{"formula": "gaseous AsO(OH)2", "case": "name: dihydroxooxoarsenic", "xc": "ωB97X-D3(BJ)", "zero-point vibrational energy (ZPVE) [eV]": 0.819, "lowest normal-mode frequency (harmonic) [cm^-1]": 191, "max. harmonic vib. freq. [cm^-1]": 3842}
{"formula": "an isolated pair of neutral Be and Lu atoms", "case": "lowest electronic state found, relative to the separate atoms", "xc": "scalar-relativistic r2SCAN", "remark": "not checked against measurements", "E_int at R = 0.45 Å [eV]": 625.8, "E_int at R = 0.5 Å [eV]": 455.7, "E_int at R = 0.6 Å [eV]": 257.2, "E_int at R = 0.7 Å [eV]": 154.9, "E_int at R = 0.8 Å [eV]": 96.26, "E_int at R = 0.9 Å [eV]": 60.51}
{"formula": "Al in place of one Rh atom 2.2 Å below the stepped Rh(211) surface", "xc": "rev-vdW-DF2", "Al z-coordinate relative to the top atoms of the clean slab (positive towards vacuum) [Å]": -2.24, "Al displacement from the ideal lattice site [Å]": 0.02, "shortest Al–Rh distance [Å]": 2.57, "Bader charge on Al [e]": 1.99, "Δr_max (host atoms) [Å]": 0.05}
{"formula": "Si-Si bond oxidation by peracetic acid in water (Si cluster model SiH(SiH3)2-SiH3)", "case": "3 further explicit waters, etchant at 1 mol/L, one-step oxidation", "xc": "r2SCAN-D4/SMD//B3LYP-D4", "remark": "this method missed its lab check; the change with temperature is unreliable", "common logarithm of the transition-state theory (TST) rate per bond per second in 1 molar etchant at 80 °C": 1.4}
{"formula": "an isolated pair of neutral Hf and Re atoms", "case": "lowest electronic state found, spin-unrestricted", "xc": "scalar-relativistic PBE0", "remark": "unlike r2SCAN's", "Nα − Nβ at R = 0.45 Å": 3, "Nα − Nβ at R = 0.5 Å": 3}
{"formula": "cubic elemental tantalum", "sg": "Im-3m", "case": "random distribution of interstitial hydrogen, 6.0 per 100 lattice sites, atoms at rest, averaged over directions", "xc": "PBEsol + Kubo-Greenwood", "remark": "not checked against measurements", "residual electrical resistivity [uOhm cm]": 4.3, "concentration-normalised residual resistivity of the defects [μΩ cm per % of sites]": 0.72}
{"formula": "monoclinic HfO2(010) sandwiched between TiN(001) electrodes with an excess of 3.7 O atoms/nm²", "case": "Hf atom (bonded to 6 O at 2.04 to 2.16 Å; 3.4 Å into the monoclinic HfO2(010) from the electrode's outer plane) in a stack", "xc": "r2SCAN meta-GGA", "remark": "one small model of the interface", "ground-state net Bader charge on the hafnium atom [e]": 2.73, "change in the atom's electron count on creating its core hole, for bands within about 1 eV of the Fermi level": 0.39}
{"formula": "the reaction Mo(NH2)I2* → MoI2* + NH2* on Mo/N-terminated β-Mo2N(001)", "xc": "r2SCAN+rVV10//rev-vdW-DF2", "remark": "this method puts whole depositions too far uphill; the program warned about an electronic state", "reaction energy for separately adsorbed reactants and products [eV]": 0.41}
{"formula": "vacuum-separated ZrO2 (101) slab containing 8 cation planes and constructed from the non-centrosymmetric orthorhombic structure (space group Pca2_1)", "case": "polar axis c, with 4 H2O taken up on each face and 1 × (H⁺ taken off on the positive face and H⁺ added on the negative face) per 37 Å² cell", "xc": "r2SCAN+rVV10", "remark": "not checked against measurements", "mean bond distance from O to its 3 nearest-neighbor cations at the surface the polarization points away from [Å]": 2.13, "average Bader charge of O bonded to 3 cations at the negative polar face [e]": -1.31, "mean metal–OH distance for OH bonded to 1 metal atom at the negative polar face [Å]": 2.16, "mean q_Bader of OH bound to 1 cation (P− surface) [e]": -0.68, "mean bond length ⟨d⟩ between OH and its 2 cation neighbours on the face with negative bound charge [Å]": 2.24, "avg. Bader partial charge of OH (bound to 2 cations, negative polar surface) [e]": -0.71}
{"formula": "calcium-doped ZrO2 in the polar Pca2_1 phase, Ca on 3.12% of cation sites with compensating V_O on 1.56% of O sites", "case": "(001) film at -1% biaxial strain, one quasi-random Zr31CaO63 cell, lowest unconstrained path found for polarization reversal in 32 formula units", "xc": "DFT-LDA", "remark": "not checked against measurements", "energy barrier for polarization reversal [meV per formula unit]": 19.5}
{"formula": "H2S adsorbed on bare α-Al2O3(1-102)", "case": "coverage 0.82 per nm², intact", "xc": "r2SCAN+rVV10", "remark": "at best metastable, as a reacted form is lower in r2SCAN+rVV10", "q_ads (Bader, net) [e]": 0.02, "ΔE_vac on adsorption [eV]": -0.50}
{"formula": "clean AlN(10-10) surface", "case": "C atom (in C3H7O; bonded to 3 H and C; C-C 1.52 Å) of reacted iPrOH (split into C3H7O (on Al) and H (on N)), coverage 1.08 per nm²", "xc": "r2SCAN ΔSCF on r2SCAN+rVV10 geometries", "remark": "not checked against measurements; other products may be lower", "core-level C 1s binding-energy shift (relative to C bonded to 3 H and C in gaseous iPrOH) [eV]": -1.23, "initial-state part of the C 1s shift (relative to C bonded to 3 H and C in gaseous iPrOH) [eV]": -0.15, "final-state (screening) part of the C 1s shift (relative to C bonded to 3 H and C in gaseous iPrOH) [eV]": -1.08}
{"formula": "oxygen vacancy (V_O) in low-density amorphous InGaZnO4 (ρ = 5.24 g/cm³)", "case": "168-atom sample no. 8, Fermi level at the conduction band minimum, against ½O2", "xc": "HISS", "remark": "a learned potential made the glass; not checked against measurements", "formation energy of the energetically most favourable site, charge +2 [eV]": 3.59}
{"formula": "bismuth-doped Hf0.5Zr0.5O2 in the polar Pca2_1 phase, Bi on 18.8% of cation sites with compensating V_O on 4.69% of O sites", "case": "stress-free, one quasi-random Hf13Zr13Bi6O61 cell, single domain, axis 1 the long one and 3 along the polarization as counted from fluorite", "xc": "GGA-PBEsol", "remark": "not checked against measurements; the polar phase is strongly distorted", "elastic stiffness coefficient c44 (Voigt notation) [GPa]": 59, "elastic stiffness coefficient c55 (Voigt notation) [GPa]": 56, "elastic stiffness coefficient c66 (Voigt notation) [GPa]": 62}
{"formula": "N dopant at the O site of amorphous In-Ga-O with cation ratio In:Ga = 1:1", "case": "at an O site originally bonded to Ga at 1.90 Å, Ga at 1.92 Å, In at 2.24 Å, Fermi level at the conduction band minimum, against ½N2 and ½O2", "xc": "DD-PBE0", "remark": "a learned potential made the glass; not checked against measurements, and a related check on crystals missed; a single hole may be bound too weakly; one site in one model; may include the glass's own relaxation", "formation energy of the defect in the 0 charge state [eV]": 4.32}
{"formula": "β-Si3N4(0001) surface with 6.0 NH2/nm² and 6.0 NH/nm²", "case": "reaction N-WCl4* + NH3 → N-WCl3(NH2)* + HCl (co-reactant's ligand exchange; following N-H* + WCl5 → N-WCl4* + HCl; the grafted W is bonded to one N of the surface; one surface proton has also moved), 1.50 nm² cell", "xc": "transition-state theory on HSE06-D3(BJ)//r2SCAN+rVV10", "remark": "r2SCAN+rVV10 missed its lab check on barriers; the products lie above the transition state", "base-10 logarithm of the rate constant (s⁻¹) at 400 °C, with the adsorbed state as the initial state": 3.6}
{"formula": "borophosphosilicate glass (Si28B6P4O75, B:P:Si = 3:2:14)", "case": "reaction P=O + H2O → P(OH)-OH of one molecule with one P=O bond, at one 1.46 Å bond picked for a low transition state, with the attacked P bonded to 4 O, and the double bond's O to 1 P, before the molecule comes", "xc": "r2SCAN+rVV10", "remark": "the glass is a bond-switching model", "atoms-in-molecules (AIM) charge on the P undergoing attack [e]": 3.74, "Bader charge of the double-bond O [e]": -1.46}
{"formula": "bare Si(100) p(2×2) surface with tilted dimers", "case": "F atom (bonded to Ta, and to Si of the surface) of intact adsorbed TaF5, coverage 0.85 per nm²", "xc": "PBEsol ΔSCF on r2SCAN+rVV10 geometries", "remark": "its lab check passed, but had no case like this; partly dissociated, with a bond stretched by over 18%", "F 1s XPS binding energy referred to the vacuum level of the surface before adsorption and calibrated to a single measured peak [eV]": 691.17}
{"formula": "reaction Mo((CH3)3CN)* → Mo(CH3C(CH2)(CH3)N)* + H* on Mo(110)", "xc": "rev-vdW-DF2", "remark": "the barrier may be too low, as DFT didn't follow the whole path", "C–H distance in the transition state, breaking bond [Å]": 1.55, "absolute value of the transition-state imaginary frequency, frozen slab [cm^-1]": 826, "net charge on the adsorbate at the saddle point (Bader partitioning) [e]": -0.98, "zero-point energy contribution to the forward activation barrier [eV]": -0.14}
{"formula": "α-AlF3 (11-20)", "case": "reaction Al* + F* + HNMe2(g) → Al(NMe2)* + HF(g) at a top Al atom (originally bonded to 5 F), 1.39 nm² cell", "xc": "HSE06-D3(BJ)//r2SCAN+rVV10", "remark": "not checked against measurements", "reaction energy of the ligand's uptake [eV]": 0.63}
{"formula": "otherwise H-covered Si(001)-2×1", "case": "reaction PH2* + H* → PH* + H2(g) (elimination from an adsorbed fragment; the group's H leaves with the other site's H) at the two atoms of one dimer (Ge-PH2 and Ge-H), 2.36 nm² cell", "xc": "rev-vdW-DF2//r2SCAN+rVV10", "remark": "not checked against measurements; its electronic state is in doubt; the path's product lies well above the lowest", "reaction energy including product desorption [eV]": 1.99, "E_des of the gaseous product [eV]": 0.06}
{"formula": "B33 HfNi", "sg": "Cmcm", "case": "r2SCAN structure, axes a < c < b", "xc": "LAK", "Sharvin conductance per unit area through the (001) plane [×10¹⁵ S/m²]": 0.443, "Sharvin conductance per unit area through the (100) plane [×10¹⁵ S/m²]": 0.600, "Sharvin conductance per unit area through the (010) plane [×10¹⁵ S/m²]": 0.514, "Sharvin conductance per unit area through the (110) plane [×10¹⁵ S/m²]": 0.594, "Sharvin conductance per unit area through the (101) plane [×10¹⁵ S/m²]": 0.587, "Sharvin conductance per unit area through the (011) plane [×10¹⁵ S/m²]": 0.466}
{"formula": "reconstructed hydroxylated hexagonal La2O3(0001) with OH groups after adsorption of 1.7 HF/nm²", "case": "1.20 nm² cell", "xc": "RPBE//r2SCAN+rVV10", "remark": "a rebuilt layer, which a real surface needn't reach", "vacuum level shift relative to the unmodified surface, referenced to the electrostatic potential deep in the slab [eV]": 0.29}
{"formula": "gas-phase abstraction Pt(MeCp)(CH3)3 + NH2 → Pt(cyclo[C(CH2)CHCHCHCH])(CH3)3 + NH3", "xc": "transition-state theory with Eckart tunneling on PBE0-D3(BJ)//ωB97X-D3(BJ)", "remark": "not checked against measurements", "log10 rate constant (cm3 molecule-1 s-1, 100 °C, high-P limit)": -14.5, "log10 rate constant (cm3 molecule-1 s-1, 200 °C, high-P limit)": -14.4, "log10 rate constant (cm3 molecule-1 s-1, 300 °C, high-P limit)": -14.2, "log10 rate constant (cm3 molecule-1 s-1, 400 °C, high-P limit)": -14.1}
{"formula": "monoclinic hafnium zirconate", "sg": "Pc", "case": "interstitial H diffusion, an ordered alloy, path: the lowest for long-range travel within one plane, charge +1", "xc": "HSE06 hybrid DFT", "remark": "a rival form or path lies close; not checked against measurements", "ΔP_min, lowest principal value of the transition-state elastic dipole tensor less the orientational average of the ground-state one (P > 0 for expansion) [eV]": -4.7, "middle eigenvalue of ΔP = P_saddle − ⟨P_ground state⟩, with ⟨ ⟩ the average over orientations (positive for lattice expansion) [eV]": -0.5, "highest principal value of the activation elastic dipole tensor (saddle point minus orientation-averaged ground state, positive for expansion) [eV]": 8.0}
{"formula": "adsorbed CH2CHCH on Si-terminated tetragonal WSi2(112)", "xc": "rev-vdW-DF2", "total net Bader charge summed over the adsorbate atoms [e]": -1.42, "work function shift on adsorption at 1 adsorbate per 1.24 nm² [eV]": -0.37, "highest harmonic vibrational frequency of the adsorbate [cm^-1]": 3027}
{"formula": "TiCl4 adsorbed on bare tetragonal SrTiO3(001), SrO-ended", "case": "coverage 0.83 per nm², intact", "xc": "RPBE-D3//r2SCAN+rVV10", "remark": "not checked against measurements; the real surface's reconstruction is left out; a bond of the surface opens", "adsorption energy (negative if bound) [eV]": -4.27}
{"formula": "TMSCl on clean InP(110)", "case": "coverage 0.68 per nm², intact", "xc": "rev-vdW-DF2//r2SCAN+rVV10", "remark": "the same calculation in r2SCAN+rVV10 missed its lab check", "adsorption energy (negative if bound) [eV]": -0.57}
{"formula": "Si–O bond cleavage in Si(OH)3-OSiH3 (a cluster model of SiO2) by H3PO4 in aqueous solution", "case": "3 further explicit waters, etchant at 1 mol/L, associative path", "xc": "ωB97M-V/SMD//B3LYP-D4", "remark": "this method missed its lab check; the change with temperature is unreliable", "Gibbs free energy barrier at 80 °C (largest rise from the reactants or any preceding minimum) [kJ mol⁻¹]": 81.5, "common logarithm of the transition-state theory (TST) rate per bond per second in 1 molar etchant at 80 °C": 0.8, "Gibbs free energy barrier at 160 °C (largest rise from the reactants or any preceding minimum) [kJ mol⁻¹]": 99.2, "common logarithm of the transition-state theory (TST) rate per bond per second in 1 molar etchant at 160 °C": 1.0}
{"formula": "e + IrBr(CO) → CO + IrBr+ + 2e (dissociative ionization, gas phase)", "xc": "B2GP-PLYP-D3(BJ)//ωB97X-D3(BJ)", "remark": "not checked against measurements", "0 K thermochemical threshold energy [eV]": 11.51}
{"formula": "[Sr(C2O4)(H2O)6] dissolved in water", "case": "square antiprismatic, singlet, ligand bound by 2 carboxyl O; ligand, in any protonation state: oxalate", "xc": "ωB97M-V/SMD//B3LYP-D4 with no outer waters", "Wiberg bond order, Sr–carboxyl O (minimum)": 0.06, "largest Wiberg index of the Sr–O bonds to carboxyl donor atoms": 0.07, "WBI_min(Sr–OH2)": 0.04, "Sr–H₂O Wiberg bond order (highest value)": 0.05}
{"formula": "second intermediate in the aqueous cleavage of the Si-N bond of Si(NH2)2F-NHSiH3 (a cluster model of silicon nitride) by acid hydrolysis with H3O⁺", "case": "3 further explicit waters, etchant at 1 mol/L, associative path; at this point: adduct", "xc": "B3LYP-D4/C-PCM", "length of the Si–N bond to the leaving group [Å]": 1.728, "internuclear separation R(Si–O) of the new bond [Å]": 1.691, "angle between the newly bound group and the leaving group at the reaction center [degrees]": 119}